DFT results

- Ag2 Cu1 P1 S4 in Ama2: r²SCAN formation energy -0.30 eV per atom
- Cu4 Ge1 La2 Sb3 in P-4m2: DFT-LDA (remark: doubtful: it includes the strain energy of another functional's geometry) formation energy -0.53 eV per atom
- Al1 Fe3 Mg2 in R-3m: DFT-LDA formation energy -0.01 eV per atom
- Ga2 Pd3 Sn1 Sr3 in Cm: SevenNet-l3i5 (machine-learned potential) formation energy -0.65 eV per atom
- InSiTe3 in C2/m: r²SCAN (remark: doubtful: it includes the strain energy of another functional's geometry) formation energy -0.30 eV per atom
- Al4 Cu1 Ir2 in R-3m: GGA-PBEsol formation energy -0.69 eV per atom
- Co2 Pd1 Si3 Ti3 in Amm2: MS0 (remark: doubtful: it includes the strain energy of another functional's geometry) formation energy -0.72 eV per atom
- Au1 Hf2 Pt3 Zr2 in P1: GGA-PBEsol formation energy -0.79 eV per atom